First-principles data

Calculations on the band of the Si-O stretch of OH bonded to Si (one mode per cell) at the reacting site after the step O-H* + Hf(OEt)4 → O-Hf(OEt)3* + EtOH on α-cristobalite SiO2(101) with a single-silanol density of 4.9 nm⁻² (slab model with a cell area of 1.6 nm²) with DFT-PBEsol (remark: not checked against measurements; the product may have lower forms) yield a surface-normal component of the infrared intensity per cell of 40 km/mol.
Calculations on the band of the wag of CH2 bonded to C and N (mixed with the umbrella of CH3 bonded to C; 5 modes per cell) at the reacting site after the step Si-H* + Hf(NEt2)4 → Si-Hf(NEt2)3* + HNEt2 on H-terminated Si(100)-(2×1) (one H per dimer atom) (slab model with a cell area of 1.2 nm²) with DFT-PBEsol (remark: not checked against measurements; the product may have lower forms) yield a surface-normal component of the infrared intensity per cell of 6.0 km/mol.